Calculated properties

Compound & Symmetry & System & Method & Result \\
\hline
hcp silver & P6$_3$/mmc, #194 & (0001)-oriented surface, film thickness 14.4 Å & DFT-PBE & average nearest-neighbor distance ⟨d$_{NN}$⟩ 2.922 Å; slab thickness d between the centres of the outermost atoms 11.90 Å; shortest nearest-neighbor distance 2.921 Å \\
MoGeSi & P21/m & - & PET-OMat-S (machine-learned potential) & formation energy per atom -0.3 eV/atom \\